Calculated properties

Task: estimate the r²SCAN result for the (11-3) surface plane of monoclinic OsCa<sub>2</sub>NaO<sub>6</sub> in #14.
Answer: surface energy σ 0.83 J/m^2

Q: What does r²SCAN give for the (100) surface plane of cubic HfSr<sub>6</sub>O<sub>8</sub> in #225?
A: The surface energy σ is 0.66 J/m^2.